Rb2AgPbBiTe4 (P3m1, #156)
functional: r2SCAN+rVV10
average volume per atom: 36.2 A^3/atom